DFT results

[DD-PBE0] B substituting for Si at the Σ3 (111)[1-10] symmetric tilt grain boundary in diamond-cubic Si, q = -1, boundary area per solute 1.16 nm² (remark: not checked against measurements; no finite-size charge correction): segregation energy from a substitutional site in bulk Si (negative if bound) (most stable site) = 0.01 eV